Q: What does WC give for ordered Nb0.5Ta0.5Co in P4/mmm?
A: The average Fermi velocity is 2.583 10⁵ m/s and the maximum spin magnetic moment on a single atom is 1.371 μB.